Simulation summary

Q: What does GGA-PBE give for ZnTiNiO4 (space group Imma)?
A: The conduction-band effective mass is 1.02 m_e.

Q: What does PBE+D3(BJ) give for TiMoSSe3 (space group P3m1) (keeping the WMoSSe3 lattice)?
A: The avg. NN distance rNN is 2.478 Å and the ⟨d⟩ from the Ti site to its 6 NNs is 2.464 Å.

Q: What does GGA-PBEsol give for W2Co2CuAl3 (space group Pmmm)?
A: The density of states within about 0.2 eV of the Fermi energy is 0.778 states/eV per atom.

Task: estimate the GGA-PBE result for GeSi7C8 (space group Pm) (keeping the SnSi7C8 lattice).
Answer: directional harmonic mean hole mass ⟨1/mh*⟩⁻¹ 0.621 m_e

Task: estimate the GGA-PBEsol result for MnAl2Te4 (space group Fmm2) (-0.8% biaxial strain in the (001) plane).
Answer: longest Te bond length in the first coordination shell 2.666 Å

Task: estimate the r²SCAN result for ScTaNi2Ga2 (space group Pmc2_1) (keeping the ScTaPt2Ga2 lattice).
Answer: density of states within about 0.4 eV of the Fermi energy 0.734 states/eV per atom

As measured, SiC (P63mc) has a band gap of 3.27 eV (4H).
Task: estimate the PBE0@PBE result for 4H-SiC (space group P6_3mc).
Answer: calculated band gap 3.84 eV

Task: estimate the LAK result for CaCdPb (space group P-62m) (+2% uniaxial strain parallel to [1-100]).
Answer: calculated band gap 0.00 eV

Task: estimate the GGA-PBEsol result for MgGeO3 (space group C2/m) (ε_biax = +3% in the (001) plane, all other strains zero).
Answer: avg. NN distance rNN 1.877 Å, smallest first-neighbour distance of germanium 1.757 Å and longest Ge bond length in the first coordination shell 1.757 Å

Task: estimate the GGA-PBEsol result for a two-dimensional crystal of CrAsSe4 (biaxially strained in plane by -1.5%).
Answer: E_vac − EF 5.34 eV

Task: estimate the HSE06@PBE result for Zr2SnPtS8 (space group C2/m).
Answer: calculated minimum direct energy gap 1.319 eV

Q: What does HSE06 give for La2ScAlO6 (space group R-3)?
A: The calculated band gap is 6.19 eV.